DFT-PBE predicts that rocksalt LaTe [Fm-3m] has a single-crystal elastic constant C44 of 8.71 GPa and a polycrystalline Poisson's ratio ν (Hill average) of 0.324.

PBE+D3(BJ) predicts that Bi5Sb3Se12 [Pm] has a directional harmonic mean hole mass ⟨1/mh*⟩⁻¹ of 2.385 mₑ.

DFT-PBEsol gives InSbS2 [R-3m] a theoretical electronic band gap of 0.00 eV.

MACE-MPA-0 (machine-learned potential) gives HfZr2SiO8 [Cmmm] a volume of 11.7 Å^3/atom.

DFT-PBE gives ScYO3 [P6_3/mmc] (remark: doubtful) a directional harmonic mean hole mass ⟨1/mh*⟩⁻¹ of 1.411 mₑ.

HSE06@PBE gives TaYO4 [P2_1] (biaxially strained by +2% in the (001) plane) a theoretical electronic band gap of 4.92 eV. In experiments on unstrained TaYO4 (phase not stated), the optical gap is 5.2 eV (luminescence excitation spectrum).

DFT-PBE predicts that TiWO4 [C2/m] (biaxially strained by -1% in the (001) plane) has an energy difference ΔE with respect to the unstrained lattice of 3.334 meV per atom and an avg. in-plane stress (+ = tension) of -4.126 GPa.

PET-MAD-S 1.6 (machine-learned potential) predicts that Sn3Ge5Si4 [P3m1] has a VRH shear modulus G of 35.47 GPa, a Young's modulus E in the Hill approximation of 89.46 GPa, a single-crystal elastic constant C11 of 110.9 GPa, a single-crystal elastic constant C12 of 42.08 GPa, a single-crystal elastic constant C13 of 29.63 GPa and a single-crystal elastic constant C33 of 137.9 GPa.

DFT-PBE predicts that Ni6FeMn [P4/mmm] (biaxially strained by -1.2% in the (110) plane) has a magnetization M of 1.26 μ_B/atom.

WC predicts that HfO2 [P4_2/nmc] has a theoretical electronic band gap of 4.51 eV. In the lab, HfO2 (phase not stated) shows a band gap of 6.0 eV (gate oxide).

DFT-PBE gives Pb2SbVO6 [Amm2] a lowest Γ-point phonon frequency excluding acoustic modes (imaginary reported as negative) of -78.82 cm^-1.

DFT-PBEsol predicts that IrVZrSi2 [I-4m2] (in the ZrVCoSi2 lattice) has a magnetization M of 0.21 μ_B/atom.

DFT-PBEsol gives SnGe3Te4 [C2/m] a ΔEf of -0.13 eV per atom.

PBE+D3(BJ) predicts that Al2SeS [P-6m2] (biaxially strained by -1.6% in the (0001) plane) has a lattice parameter along the a axis of 3.580 angstrom, a c lattice constant of 16.10 angstrom, a D_calc of 3.066 g/cm^3, a mean nearest-neighbour distance of 2.368 angstrom, a shortest bond length from Al to its first coordination sphere of 2.322 angstrom and a distance from Al to its farthest first-shell neighbor of 2.573 angstrom.

TPSS gives WMo2Si6 [C222] (+1.6% uniaxial strain along [010], other dimensions held) an energy difference ΔE with respect to the unstrained lattice of 4.502 meV per atom and a longitudinal stress in uniaxial tension (+) or compression (−) of 6.696 GPa.

DFT-r2SCAN predicts that a 2D form of NbS2Br2 has an IP of 5.90 eV.